First-principles data

Task: estimate the DFT-PBE result for monoclinic InGa7P5As3 (Cm).
Answer: hole mass (harmonic mean over directions) 0.131 m_e

Task: estimate the RPBE result for monoclinic ordered Ge0.3Si0.7 (Cm).
Answer: hole mass (harmonic mean over directions) 0.176 m_e